Simulation summary

| Formula | System | Method | Remark | Net s spin on the atom (in its PAW sphere) [electrons] | Net p spin on the atom (in its PAW sphere) [electrons] | Net d spin on the atom (in its PAW sphere) [electrons] |
|---|---|---|---|---|---|---|
| amorphous InGaZnO4 generated with a cooling rate of 3 K/ps | Ga atom (neighbours O at 1.80, 1.81 and 1.88 Å; nearest metal In at 2.93 Å; 1.71 Å from the defect) with the most spin in its sphere at an O vacancy (charge +1; the missing O was bonded to 2 In and 1 Ga; nearest metals Ga at 1.7 Å, In at 1.9 Å, In at 2.4 Å, Zn at 3.2 Å and Zn at 3.3 Å) | r2SCAN meta-GGA | a learned potential made the glass; this form is never the stable one in HSE06 | 0.060 | 0.098 | 0.014 |